According to r2SCAN meta-GGA, Cu2ZnGeTe4 [I-42m, #121] (remark: without dispersion, so weakly bound layers or chains may lie too far apart) has a unit-cell parameter a of 6.027 angstrom and a unit cell dimension c of 11.980 angstrom. Experiment gives it a = 5.999 Å (reported as stannite, Cu/Zn disorder likely, X-ray diffraction). At the transition-state theory on optB88-vdW//r²SCAN+rVV10 level, the reaction Si-H* + Ru(EtCp)2 → Si-Ru(EtCp)* + EtCpH (Ru(EtCp)2 = bis(ethylcyclopentadienyl)ruthenium) at a full inhibitor layer of (dimethylamino)trimethylsilane (bound by SiMe3(NMe2) + H* → SiC3H9* + C2H7N; 3.4 per nm²) on OH- and H-passivated Si(100)-(2×1) with one of each on every dimer and the OH groups lined up on a single side of the row (1.18 nm² cell, gas at 10 Pa) (remark: not checked against measurements; crowded by its periodic images; from a constrained structure, not a true saddle; the final products' energy is unknown; with estimated vibrations) shows a base-10 logarithm of the per-site net rate in s⁻¹ at 150 °C, assuming no competing reactions of -86.5, a base-10 logarithm of the per-site net rate in s⁻¹ at 250 °C, assuming no competing reactions of -70.6 and a base-10 logarithm of the per-site net rate in s⁻¹ at 350 °C, assuming no competing reactions of -59.8. According to r²SCAN-D4//ωB97X-D3(BJ), ion-pair production in the gas phase (e + CF3CH2OCF2CHF2 → CHF2CF2OCHCF3⁺ + H⁻ + e) (parent molecule: 1,1,2,2-tetrafluoroethyl 2,2,2-trifluoroethyl ether) (remark: not checked against measurements) has a thermochemical threshold E_th(0 K) of 11.77 eV. According to LAK + Landauer transport, the (111)[1-10] symmetric tilt grain boundary in C11b MoSi2 (remark: the same calculation in r2SCAN missed its lab check on pure metals' clean boundaries; sensitive to the cell, as the crystal has few channels) has a resistance-area product of 14.9 fΩ m², an electron reflection coefficient R (mean) of 62.1 % and a Landauer conductance per unit area of 0.04176 ×10¹⁵ S/m².